DFT results

compound & symmetry & theory & remark & directionally averaged hole effective mass (harmonic mean) [m₀] \\
\hline
KHfO$_3$ & C2/m, no. 12 & r2SCAN & doubtful & 3.485 \\